Calculated properties

When the recoil ejection of SiF from the surface of H-passivated Si(111) (one H per top-layer Si) after substitution of F for H at 0.9 nm⁻² (individual trajectory after a 8.119 eV surface-normal kick toward the vacuum on SiF as a whole, linked to the slab by 3 Si–Si bonds, its Si located 1.63 Å below the uppermost atom, 1.15 nm² cell at 0 K) is calculated with r2SCAN molecular dynamics, the gain in potential energy (at 10.3 fs) is 1.17 eV, the gain in potential energy (at 19.3 fs) is 2.95 eV, the gain in potential energy (at 32.8 fs) is 4.87 eV, the gain in potential energy (at 49.3 fs) is 5.61 eV, the gain in potential energy (at 68.8 fs) is 6.26 eV and the gain in potential energy (at 92.8 fs) is 7.07 eV.
We ran RPBE ΔSCF on r2SCAN+rVV10 geometries on a C atom (bonded to 3 H and Si; one of 3 alike) of intact adsorbed SiMe3(OH) on clean RuAl(110) slab (θ = 1.00 nm⁻²) (remark: not checked against measurements; the hole is probably overscreened in this small cell; a charge-transfer final state, so the main line may lie higher) and found that its core-level C 1s binding-energy shift (relative to C bonded to 3 H and Si in gaseous SiMe3(OH), after adding the adsorbate-free surface's work function) is -0.06 eV.
When substitutional gallium on the silicon site in low quartz (silicon dioxide) (charge +1, spin 1, about C1 symmetry, nucleus: O with 2 Si at 1.60 to 1.64 Å, 2.48 Å from the atom with the most spin) is calculated with HSE06 hybrid DFT (remark: HSE06, which gave the structure, may spread the hole too far), the isotropic ¹⁷O hyperfine coupling a is -8.83 MHz, the axial ¹⁷O hyperfine coupling b (A∥ = a + 2b) is -9.95 MHz, the quadrupole coupling eQVzz/h of ¹⁷O is -4.53 MHz, the field-gradient asymmetry η is 0.55, the net spin on the atom (in its Voronoi cell) is 0.110 electrons and the net s spin on the atom (in its PAW sphere) is 0.003 electrons.
When the fcc Cu Σ11 (113)[1-10] symmetric tilt GB with Co at the boundary (occupying Cu lattice sites, 3.14 solutes per nm²) is calculated with r2SCAN + Landauer transport (remark: this method missed its lab check on pure metals' clean boundaries; the solute hardly binds there; the solute's site lies off the boundary plane; the functionals differ widely on the added resistance; what a magnetic solute adds depends strongly on the functional; may not be converged), the specific resistance added to the clean boundary's is 0.061 fΩ m², the specific resistance is 0.126 fΩ m², the mean electron reflection probability is 12.5 % and the Landauer conductance per area is 0.9925 ×10¹⁵ S/m².